Relaxed structures from a DFT study of Pt (Fm-3m); in shear on (110) along [1-10]

They can include metastable forms, forms that only their symmetry keeps from distorting, and reference structures, such as a clean host or a free molecule. Many lattices were held, and may come from another functional.

The crystal (Pt), relaxed in r2SCAN with its shear strain held at 1.4% and its other strains free:
{"group": "Fmmm", "cell": {"a": 3.911, "b": 3.942, "c": 3.967}, "sites": [["Pt", "4a", 0, 0, 0]]}

The crystal (Pt), relaxed in r2SCAN with its shear strain held at 3.5% and its other strains free:
{"group": "C2/m", "cell": {"a": 3.866, "b": 3.951, "c": 2.782, "beta": 133.97}, "sites": [["Pt", "2a", 0, 0, 0]]}

The crystal (Pt), relaxed in r2SCAN with its shear strain held at 7% and its other strains free:
{"group": "C2/m", "cell": {"a": 3.785, "b": 3.985, "c": 2.772, "beta": 132.92}, "sites": [["Pt", "2a", 0, 0, 0]]}

The crystal (Pt), relaxed in r2SCAN with its shear strain held at 10.5% and its other strains free:
{"group": "C2/m", "cell": {"a": 3.698, "b": 4.035, "c": 2.761, "beta": 131.87}, "sites": [["Pt", "2a", 0, 0, 0]]}

The crystal (Pt), relaxed in r2SCAN with its shear strain held at 14% and its other strains free:
{"group": "C2/m", "cell": {"a": 3.609, "b": 4.092, "c": 2.749, "beta": 130.82}, "sites": [["Pt", "2a", 0, 0, 0]]}

The crystal (Pt), relaxed in r2SCAN with its shear strain held at 17.5% and its other strains free:
{"group": "C2/m", "cell": {"a": 3.524, "b": 4.145, "c": 2.741, "beta": 129.74}, "sites": [["Pt", "2a", 0, 0, 0]]}

The crystal (Pt), relaxed in r2SCAN with its shear strain held at 24.5% and its other strains free:
{"group": "C2/m", "cell": {"a": 3.353, "b": 4.263, "c": 2.727, "beta": 127.57}, "sites": [["Pt", "2a", 0, 0, 0]]}

The crystal (Pt), relaxed in r2SCAN with its shear strain held at 22.75% and its other strains free:
{"group": "C2/m", "cell": {"a": 3.397, "b": 4.23, "c": 2.73, "beta": 128.11}, "sites": [["Pt", "2a", 0, 0, 0]]}

The crystal (Pt), relaxed in r2SCAN with its shear strain held at 21% and its other strains free:
{"group": "C2/m", "cell": {"a": 3.44, "b": 4.2, "c": 2.733, "beta": 128.65}, "sites": [["Pt", "2a", 0, 0, 0]]}

The crystal (Pt), relaxed in r2SCAN with its shear strain held at 19.25% and its other strains free:
{"group": "C2/m", "cell": {"a": 3.482, "b": 4.172, "c": 2.737, "beta": 129.19}, "sites": [["Pt", "2a", 0, 0, 0]]}

The crystal (Pt), relaxed in r2SCAN with its shear strain held at 20.12% and its other strains free:
{"group": "C2/m", "cell": {"a": 3.461, "b": 4.186, "c": 2.735, "beta": 128.92}, "sites": [["Pt", "2a", 0, 0, 0]]}

The crystal (Pt), relaxed in PBEsol with its shear strain held at 1.4% and its other strains free:
{"group": "Fmmm", "cell": {"a": 3.89, "b": 3.919, "c": 3.945}, "sites": [["Pt", "4a", 0, 0, 0]]}

The crystal (Pt), relaxed in PBEsol with its shear strain held at 3.5% and its other strains free:
{"group": "C2/m", "cell": {"a": 3.846, "b": 3.928, "c": 2.767, "beta": 133.97}, "sites": [["Pt", "2a", 0, 0, 0]]}

The crystal (Pt), relaxed in PBEsol with its shear strain held at 7% and its other strains free:
{"group": "C2/m", "cell": {"a": 3.768, "b": 3.954, "c": 2.759, "beta": 132.91}, "sites": [["Pt", "2a", 0, 0, 0]]}

The crystal (Pt), relaxed in PBEsol with its shear strain held at 10.5% and its other strains free:
{"group": "C2/m", "cell": {"a": 3.684, "b": 3.997, "c": 2.749, "beta": 131.85}, "sites": [["Pt", "2a", 0, 0, 0]]}

The crystal (Pt), relaxed in PBEsol with its shear strain held at 14% and its other strains free:
{"group": "C2/m", "cell": {"a": 3.597, "b": 4.053, "c": 2.738, "beta": 130.79}, "sites": [["Pt", "2a", 0, 0, 0]]}

The crystal (Pt), relaxed in PBEsol with its shear strain held at 17.5% and its other strains free:
{"group": "C2/m", "cell": {"a": 3.509, "b": 4.113, "c": 2.727, "beta": 129.72}, "sites": [["Pt", "2a", 0, 0, 0]]}

The crystal (Pt), relaxed in PBEsol with its shear strain held at 24.5% and its other strains free:
{"group": "C2/m", "cell": {"a": 3.335, "b": 4.235, "c": 2.712, "beta": 127.56}, "sites": [["Pt", "2a", 0, 0, 0]]}

The crystal (Pt), relaxed in PBEsol with its shear strain held at 22.75% and its other strains free:
{"group": "C2/m", "cell": {"a": 3.378, "b": 4.203, "c": 2.715, "beta": 128.1}, "sites": [["Pt", "2a", 0, 0, 0]]}

The crystal (Pt), relaxed in PBEsol with its shear strain held at 21% and its other strains free:
{"group": "C2/m", "cell": {"a": 3.422, "b": 4.172, "c": 2.718, "beta": 128.64}, "sites": [["Pt", "2a", 0, 0, 0]]}

The crystal (Pt), relaxed in RPBE with its shear strain held at 1.4% and its other strains free:
{"group": "Fmmm", "cell": {"a": 3.964, "b": 3.994, "c": 4.02}, "sites": [["Pt", "4a", 0, 0, 0]]}

The crystal (Pt), relaxed in RPBE with its shear strain held at 3.5% and its other strains free:
{"group": "C2/m", "cell": {"a": 3.919, "b": 4.003, "c": 2.82, "beta": 133.97}, "sites": [["Pt", "2a", 0, 0, 0]]}

The crystal (Pt), relaxed in RPBE with its shear strain held at 7% and its other strains free:
{"group": "C2/m", "cell": {"a": 3.838, "b": 4.034, "c": 2.811, "beta": 132.91}, "sites": [["Pt", "2a", 0, 0, 0]]}

The crystal (Pt), relaxed in RPBE with its shear strain held at 10.5% and its other strains free:
{"group": "C2/m", "cell": {"a": 3.751, "b": 4.082, "c": 2.8, "beta": 131.86}, "sites": [["Pt", "2a", 0, 0, 0]]}

The crystal (Pt), relaxed in RPBE with its shear strain held at 14% and its other strains free:
{"group": "C2/m", "cell": {"a": 3.662, "b": 4.138, "c": 2.788, "beta": 130.8}, "sites": [["Pt", "2a", 0, 0, 0]]}

The crystal (Pt), relaxed in RPBE with its shear strain held at 17.5% and its other strains free:
{"group": "C2/m", "cell": {"a": 3.574, "b": 4.196, "c": 2.778, "beta": 129.73}, "sites": [["Pt", "2a", 0, 0, 0]]}

The crystal (Pt), relaxed in RPBE with its shear strain held at 24.5% and its other strains free:
{"group": "C2/m", "cell": {"a": 3.399, "b": 4.319, "c": 2.764, "beta": 127.56}, "sites": [["Pt", "2a", 0, 0, 0]]}

The crystal (Pt), relaxed in RPBE with its shear strain held at 22.75% and its other strains free:
{"group": "C2/m", "cell": {"a": 3.443, "b": 4.286, "c": 2.767, "beta": 128.1}, "sites": [["Pt", "2a", 0, 0, 0]]}

The crystal (Pt), relaxed in RPBE with its shear strain held at 21% and its other strains free:
{"group": "C2/m", "cell": {"a": 3.487, "b": 4.255, "c": 2.77, "beta": 128.64}, "sites": [["Pt", "2a", 0, 0, 0]]}

The crystal (Pt), relaxed in RPBE with its shear strain held at 19.25% and its other strains free:
{"group": "C2/m", "cell": {"a": 3.53, "b": 4.225, "c": 2.774, "beta": 129.18}, "sites": [["Pt", "2a", 0, 0, 0]]}

The crystal (Pt), relaxed in RPBE with its shear strain held at 20.12% and its other strains free:
{"group": "C2/m", "cell": {"a": 3.509, "b": 4.24, "c": 2.772, "beta": 128.92}, "sites": [["Pt", "2a", 0, 0, 0]]}
